1. corundum (Al2O3), Mg replacing Al, charge 0, spin 1/2, about C1 symmetry, nucleus: Al with 6 O at 1.85 to 1.95 Å, 1.94 Å from the atom with the most spin: PBEsol on HSE06 geometries ²⁷Al nuclear quadrupole coupling constant (NQCC) 2.98 MHz, integrated spin magnetization in the atom's Voronoi volume -0.003 electrons
2. AlN, N-on-Al antisite, charge -1, spin 1/2, about Cs symmetry, nucleus: Al with 4 N at 1.85 to 1.92 Å, 2.98 Å from the atom with the most spin, mean of 2 alike: DD-PBE0 on HSE06 geometries ²⁷Al nuclear quadrupole coupling constant (NQCC) 5.91 MHz, integrated spin magnetization in the atom's Voronoi volume 0.005 electrons